Computed values

- gaseous Ir(NMe2)3⁻, anion of: tris(dimethylamido)iridium: ωB97M-V//ωB97X-D3(BJ) GS spin multiplicity 2
- a-C:H with 36 at.% H (modeled as C96H54), one CO2 molecule, at one cell's bottleneck, in a ring of 21 C atoms, centred 1.52 Å from the nearest atom of the undisturbed glass, closest contact O to H 1.83 Å: rev-vdW-DF2 on r2SCAN+rVV10 geometries (remark: not checked against measurements; the glass is a bond-switching model; for the intact gas, which may also react with the glass) permeation activation energy EP (maximum along the most favorable pathway through the glass, measured from the free gas) 2.16 eV, migration energy Em (deepest site to the peak of the lowest-barrier path across the glass) 1.96 eV
- interstitial O in amorphous In-Ga-Zn oxide (In:Ga:Zn = 2:3:1), mean over sites: r²SCAN (remark: a learned potential made the glass; not checked against measurements, and a related check on crystals missed) (0/2-) CTL above the VBM 0.61 eV
- am-SiO2 with a surface OH concentration of 4.1 per nm², C atom (in C4H8O; bonded to H, O and C, and to O of the surface) of reacted butanal (inserted into a surface Si-O bond), coverage 0.69 per nm²: r2SCAN ΔSCF on r2SCAN+rVV10 geometries (remark: its lab check passed, but had no case like this; one small patch, and a learned potential made the glass; the surface is metastable, as it has a lower form; other products may be lower) C 1s XPS binding energy referred to the vacuum level of the surface before adsorption and calibrated to a single measured peak 294.02 eV
- aluminium nitride (AlN) (P6_3mc, #186), N monovacancy at a mixed-type threading dislocation (b = a + c), Burgers vector 1/3⟨11-23⟩, line along [0001], glide plane (1-100), lowest core structure found, one defect per 10.0 Å of line: HSE06 on r2SCAN geometries (remark: the same calculation in r2SCAN missed its lab check in Si; may not be converged with the cell's size) segregation energy to the dislocation with EF at VBM + 1.35 eV, sign chosen so that positive means attraction 3.92 eV, segregation energy to the dislocation with EF at VBM + 4.15 eV, sign chosen so that positive means attraction 4.32 eV
- cleavage of the Zn–O bond in the Zn(OH)(H2O)2–OZn(OH)(H2O)2 cluster (a model of In, Ga, Zn or Sn oxide, e.g. IGZO or ITO) by aqueous OH⁻, 3 further explicit waters, etchant at 1 mol/L, hydrolysis: r2SCAN-D4/SMD//B3LYP-D4 (remark: this method missed its lab check; includes the metal's uptake of water; the metal may hold too few waters; forms with a further bridge, which can be much lower, were left out) Gibbs free energy of the reactant complex relative to the separated reactants at 25 °C -42.0 kJ mol⁻¹, Gibbs energy of the transition state relative to the separated reactants (Zn-O forms and Zn-O breaks, 25 °C) -1.1 kJ/mol, Gibbs free energy change from the separated reactants to the product complex at 25 °C -32.0 kJ mol⁻¹
- amorphous In-Ga-Zn-O (In:Ga:Zn = 4:2:3), O atom (bonded to 1 In, 1 Ga and 1 Zn at 1.82 to 2.03 Å), defect-free, quenched sample 4: LAK on r2SCAN geometries (remark: such values missed their lab check; a learned potential made the glass) ¹⁷O quadrupolar coupling constant C_Q 4.10 MHz
- the reaction SiCl3I* → SiCl3* + I* on Si-terminated HfSi(210) (axes b < c < a): RPBE//rev-vdW-DF2 (remark: an adsorbate has partly split; the barrier may be too low, as DFT didn't follow the whole path; it probably has a faster way to split) transition-state energy relative to the adsorbed reactant 0.14 eV
- neutral Ba atom interacting with a neutral W atom in vacuum, lowest electronic state found, relative to the separate atoms: scalar-relativistic r2SCAN (remark: not checked against measurements) interaction energy at a separation of 0.9 Å 498.7 eV, interaction energy at a separation of 1 Å 316.1 eV, interaction energy at a separation of 1.1 Å 203.1 eV
- TiN(111)–Hf0.5Zr0.5O2–TiN(111) sandwich structure with Hf0.5Zr0.5O2 in the orthorhombic phase, N atom (bonded to 6 Ti at 2.13 to 2.16 Å; 3.0 Å from the defect's centre; 3.5 Å into the electrode from the electrode's outer plane that the polarization points towards) at an N vacancy (3.5 Å into the electrode from the electrode's outer plane that the polarization points towards) in a stack: r²SCAN (remark: one small model of the interface; the stack's own moments are left out) q_Bader(N) in the ground state -1.84 e
- ZnO (P63mc) at a doping level of 2.6×10²¹ cm⁻³ (6.25% substitution of O by Br), periodic array of neutral dopants, at the undoped r2SCAN lattice, no spin-orbit coupling: LAK on r2SCAN geometries (remark: not checked against measurements) doped-to-undoped band velocity ratio at the Fermi surface, corrected for supercell band folding 0.99, spectral weight of the unfolded band at the Fermi surface 84 %, Br band character at EF 1.9 %, contribution of the replaced host atom to the band at the Fermi surface before doping 3.5 %
- Ir(CH2CHCH2)2(CH2CHCH)* fragmentation step giving Ir(CH2CHCH2)2* + CH2CHCH* on an Ir(211) slab: RPBE//rev-vdW-DF2 transition-state energy relative to the adsorbed reactant 0.14 eV
- the reaction SiI2(CH3)2* → SiI(CH3)2* + I* on Mo(110): harmonic transition-state theory on RPBE//rev-vdW-DF2 (remark: it probably has a faster way to split; further bonds break past the saddle) base-10 logarithm of the forward reaction rate constant in s⁻¹ at 200 °C 12.0, base-10 logarithm of the forward reaction rate constant in s⁻¹ at 300 °C 12.1, base-10 logarithm of the forward reaction rate constant in s⁻¹ at 400 °C 12.2, lg(k_rev/s⁻¹) at 300 °C, site-normalised, unit coverages 9.8, log10 of the fraction of gas-phase collisions with the surface that lead to reaction at 300 °C -3.0
- CH2CNC* fragmentation step giving CH2C* + CN* on an Co(0001) slab: RPBE//rev-vdW-DF2 (remark: not checked against measurements) reaction energy E_rxn, non-interacting separate adsorbates -0.83 eV
- an extra Sn atom in organosilicate glass (SiCOH) with CH2 as a quarter of its bridges, mean over cells' lowest sites: DD-PBE0 on r2SCAN geometries (remark: not checked against measurements; the glass is a bond-switching model) (2+/+) CTL above the VBM 3.12 eV, (+/0) CTL above the VBM 4.01 eV
- SiF2N(CH3)2(a) → SiFN(CH3)2(a) + F(a) on the Si-terminated (112) face of the tetragonal polymorph of WSi2: harmonic transition-state theory on rev-vdW-DF2 (remark: this method missed its lab check on barriers; a lower minimum than the products' lies just after the saddle) lg(k_rev/s⁻¹) at 300 °C, site-normalised, unit coverages 9.5
- amorphous HfO2 with 6.7 OH per nm², reaction O-H* + HfCpCl3 → O-HfCl3* + CpH (HfCpCl3 = trichloro(cyclopentadienyl)hafnium), 1.19 nm² cell: HSE06-D3(BJ)//r2SCAN+rVV10 (remark: r2SCAN+rVV10 missed its lab check on barriers; one patch of a glass that a learned potential made) surface reaction barrier starting from the adsorbed state 1.25 eV, ETS relative to the separated reactants -1.31 eV
- aqueous oxidation of the Si-H bond of Si(SiH3)2F-H (a cluster model of silicon) by H2O2 with HF, 3 further explicit waters, etchant at 1 mol/L, its parts already together, an alternative to the lowest path found, multistep oxidation: ωB97M-V/SMD//B3LYP-D4 (remark: this method missed its lab check) free energy of activation ΔG_act (25 °C, max. rise from reactants or any prior minimum) 104.7 kJ mol⁻¹
- amorphous ternary oxide containing gallium and zinc in a mole ratio of 1 to 1, Zn atom (bonded to 4 O; 2.84 Å from the defect) at an O vacancy (charge +2; the missing O was bonded to 2 Ga and 2 Zn; nearest metals Ga at 1.8 Å, Ga at 2.4 Å, Zn at 2.5 Å, Zn at 2.8 Å and Zn at 2.8 Å): r²SCAN (remark: such values missed their lab check; a learned potential made the glass; includes a lasting rearrangement of the glass) nuclear quadrupole coupling constant C_Q of ⁶⁷Zn -25.7 MHz, asymmetry ηQ of the quadrupole coupling tensor 0.57
- β-trisilicon tetranitride (P6_3/m, #176), In incorporated on the Si sublattice (InSi): HSE06 (remark: a charge may not be stable; a lower state may be missing; the carriers may be the host's own; the host's gap may be too narrow; not checked against measurements) (-/3-) CTL above the VBM 5.47 eV, (-/3-) CTL below the CBM 0.30 eV
- adatom of chlorine on the RuAl(100) surface terminated by aluminum atoms, 1.4 Cl atoms/nm², most stable site: RPBE on rescaled rev-vdW-DF2 geometries (remark: the same calculation in rev-vdW-DF2 missed its lab check on pure metals) adsorption energy (Cl taken from gaseous HCl minus ½ H2, negative if exothermic) -1.69 eV
- cobalt disilicide (CoSi2) (Fm-3m, #225), self-supporting film (orientation (100), thickness 3.1 nm), 23 atomic layers, both faces Si-terminated, 300 K, current along [001]: PBEsol on rescaled r2SCAN geometries (remark: not checked against measurements) ballistic conductance per width G/W at -0.2 eV relative to the Fermi level 34.9 G₀/nm, ballistic conductance per width G/W at -0.1 eV relative to the Fermi level 32.7 G₀/nm, ballistic conductance per width G/W at +0.1 eV relative to the Fermi level 30.0 G₀/nm, ballistic conductance per width G/W at +0.2 eV relative to the Fermi level 26.9 G₀/nm
- V (Im-3m), C trapped at a vacancy, C next to 6 V: PBEsol on rescaled r2SCAN geometries (remark: not checked against measurements; run without spin, though r2SCAN would give the crystal moments) vacancy trapping energy of interstitial carbon neglecting zero-point energy (positive when trapping is favorable) 0.39 eV, vacancy trap binding energy for the carbon interstitial (attraction positive, r2SCAN ZPVE included) 0.39 eV
- thermal ALD of Ru on Ru(0001) from [RuCl2(CO)3]2, then chd, doses: 10 Pa for 2 s then 100 Pa for 10 s, with 5 s purges, chd: 1,3-cyclohexadiene: a mean-field microkinetic model on r2SCAN+rVV10//rev-vdW-DF2 (worse than guessing on published processes) (remark: this model missed its lab check; the model has no sink for the precursor's carbon, so any that stays limits growth; no sign that the precursor is stable; near this end, may be a numerical spike; near this end, the outcome rests on a by-product's vapour pressure, which is very unsure; near this end, a gap in growth may be false, as a full layer can jam in the model) top of the ALD temperature window over a 50 to 400 °C sweep 350 °C
- C on Si's site with added H near the interface of HfO2/SiO2 on Si0.75Ge0.25(001) strained to Si, 3.1 Å into the Si0.75Ge0.25 from interface 1, the upper (001) face of Si0.75Ge0.25 against SiO2: HSE06 (remark: one site in one model; not checked against measurements) binding energy (positive if bound) relative to interstitial H 6.6 Å into the Si0.75Ge0.25 (Fermi level at the VBM of Si0.75Ge0.25) 0.90 eV, binding energy (positive if bound) relative to interstitial H 6.6 Å into the Si0.75Ge0.25 (Fermi level at mid-gap of Si0.75Ge0.25) 1.36 eV, binding energy (positive if bound) relative to interstitial H 6.6 Å into the Si0.75Ge0.25 (Fermi level at the CBM of Si0.75Ge0.25) 1.21 eV
- low-density amorphous InGaZnO4 (4.75 g/cm³), O atom (bonded to 1 In, 1 Ga and 2 Zn; 2.98 Å from the defect) at an O vacancy holding one H (charge -1; as H on metal; the missing O was bonded to 2 In and 1 Zn; nearest metals In at 1.4 Å, In at 2.4 Å, Zn at 2.6 Å, Ga at 3.1 Å and In at 3.7 Å): HSE06 on r2SCAN geometries (remark: such values missed their lab check; a learned potential made the glass; metals trap two of the electrons, and in HSE06 such forms are almost never as stable as charge +1) ¹⁷O quadrupolar coupling constant C_Q 2.30 MHz
- *CCCHO → *CHCC + *O over Cu(111): optB88-vdW//rev-vdW-DF2 (remark: the same calculation in rev-vdW-DF2 missed its lab check) transition-state energy relative to the adsorbed reactant 1.61 eV
- alpha-Al2O3 (R-3c), N on O's site next to a vacancy of Al, charge -3, spin 1/2, about C1 symmetry: r2SCAN on HSE06 geometries N↑ − N↓ summed over all Al atoms 0.00 electrons, N↑ − N↓ summed over all N atoms 0.86 electrons, N↑ − N↓ summed over all O atoms 0.13 electrons
- the gas-phase addition VOCl3 + SiH4 → VH(SiH3O)Cl3: ωB97X-D3(BJ) Si···H distance for the cleaved bond in the product 4.01 Å, Si-H Mayer BO (cleaved bond, product) 0.00, length of the newly formed V–H bond in the product 1.54 Å, MBO of the newly formed V–H bond in the product 0.87, length of the newly formed Si–O bond in the product 1.68 Å, MBO of the newly formed Si–O bond in the product 0.91
- Cl_O in amorphous In-Ga-Zn-O (In:Ga:Zn = 4:1:1), at an O site originally bonded to In at 2.11 Å, In at 2.11 Å, In at 2.11 Å, Fermi level at the conduction band minimum, against ½Cl2 and ½O2: HSE06 (relaxed in HSE06) (remark: a learned potential made the glass; not checked against measurements; one site in one model; may include the glass's own relaxation) charged-state formation energy (q = +1) 1.99 eV, charged-state formation energy (q = -1) 3.43 eV
- dimerized Si(100) (2×1) fully covered by OH/H pairs, one per dimer, with the OH groups in line along one side of the row, Ga atom (bonded to 3 C, and to O of the surface) of intact adsorbed GaEt3, coverage 0.85 per nm²: r2SCAN ΔSCF on r2SCAN+rVV10 geometries (remark: its lab check passed, but had no case like this; its calibration, in a metal, may not carry over) Ga 2p3/2 XPS binding energy referred to the vacuum level of the surface before adsorption and calibrated to a single measured peak 1120.65 eV
- Ta2Te3 (C2/m, #12), r2SCAN structure, axes b < c < a: HSE06 + Boltzmann transport with a constant mean free path (remark: the same calculation in r2SCAN missed its lab check; without dispersion, so weakly bound layers or chains may lie too far apart; so anisotropic that a polycrystal's value can lie far from the mean) apparent carrier conc. n_Hall at 295 K (from magnitude of avg. RH) 0.542 ×10²² cm⁻³, Hall mobility per nm of mean free path at 295 K 1.93 cm2/V·s